Calculated properties

Within PBEsol, GeSSe [I2<sub>1</sub>2<sub>1</sub>2<sub>1</sub>] is found to have a θ<sub>D</sub>^el of 199.2 K.
TiAlC<sub>2</sub> [P4/mmm] was studied in HSE06, where its θ<sub>D</sub>^el equals 821.1 K.
Within HISS, CuGaSTe [I212121] is found to have a θ<sub>D</sub>^el of 288.7 K.
Within PBEsol, CsPbIrH<sub>6</sub> [P3m1] is found to have a θ<sub>D</sub>^el of 172.0 K.
LiBiTi<sub>2</sub>O<sub>6</sub> [Pmm2] was studied in PBEsol, where its θ<sub>D</sub>^el equals 355.1 K.
Within PBEsol, SrPbS<sub>2</sub> [P4/mmm] is found to have a θ<sub>D</sub>^el of 261.3 K.
MgCdSnS<sub>3</sub> [P3m1] was studied in PBEsol, where its θ<sub>D</sub>^el equals 322.3 K.
Zr<sub>2</sub>CO [R-3m] was studied in PBEsol, where its θ<sub>D</sub>^el equals 596.0 K.
ordered ScAs<sub>0.75</sub>Sb<sub>0.25</sub> [Cmmm] was studied in PBEsol, where its θ<sub>D</sub>^el equals 375.1 K.
Within PBEsol, MgHgBe2Te4 [P3m1] is found to have a θ<sub>D</sub>^el of 187.2 K.
Cu<sub>2</sub>N<sub>2</sub>C<sub>2</sub>SO [Pm] was studied in rVV10, where its θ<sub>D</sub>^el equals 177.3 K.
Ta<sub>4</sub>Pt [C2/m] was studied in PET-OMat-S (machine-learned potential), where its θ<sub>D</sub>^el equals 247.9 K.
Pb<sub>6</sub>CdS<sub>7</sub> [I4/mmm] was studied in PBEsol, where its θ<sub>D</sub>^el equals 218.4 K.
Within PBEsol, ordered Cs<sub>0.5</sub>Na<sub>0.5</sub>MgAs [P4mm] is found to have a θ<sub>D</sub>^el of 200.6 K.
ordered Cs<sub>0.5</sub>Rb<sub>0.5</sub>In<sub>0.5</sub>Ga<sub>0.5</sub>O<sub>2</sub> [I-4] was studied in MACE-MPA-0 (machine-learned potential), where its θ<sub>D</sub>^el equals 230.9 K.
wolframite-type gallium niobate was studied in r2SCAN, where its θ<sub>D</sub>^el equals 571.4 K.